{"compound": "BaNb2O6", "space_group": "Pbam", "method": "DFT (PBEsol)", "energy of formation [eV per atom]": -2.93}
{"compound": "EuC2", "space_group": "I4/mmm", "system": "under biaxial strain of +2% in the (001) plane", "method": "DFT (PBEsol)", "strain normal to the (001) plane [%]": 0.069}
{"compound": "In2AlGaAs2Sb2", "space_group": "Pm", "system": "+1.5% biaxial strain in the (001) plane", "method": "PET-OMAD-S (machine-learned potential)", "remark": "without LO-TO splitting", "top optical phonon [cm⁻¹]": 317}
{"compound": "YAsO3", "space_group": "R3m", "method": "DFT (r2SCAN)", "static permittivity": 7.0}
{"compound": "tetradymite (Bi2Te2S)", "space_group": "R-3m", "system": "+3.6% shear, axes [11-20] and [0001]", "method": "r²SCAN+rVV10", "energy relative to the unstrained cell [meV/atom]": 2.035, "shear stress [GPa]": 0.555}
{"compound": "Au2YMg2", "space_group": "I4/mmm", "method": "DFT (r2SCAN)", "density of states within about 0.2 eV of the Fermi level [states/eV per atom]": 0.499}
{"compound": "Ag2MgSiSe4", "space_group": "I-42m", "system": "-1.5% [001] uniaxial strain", "method": "hybrid DFT (HSE06)", "lattice constant a [Å]": 5.815, "lattice constant c [Å]": 11.97, "density [g/cm³]": 4.793, "mean distance to the nearest neighbour [Å]": 2.419, "shortest distance from Se to its first shell of neighbours [Å]": 2.286, "longest distance from Se to its first shell of neighbours [Å]": 2.647}
{"compound": "SnAlAgTe4", "space_group": "I-4", "method": "DFT (r2SCAN)", "remark": "doubtful", "static permittivity": 11.6}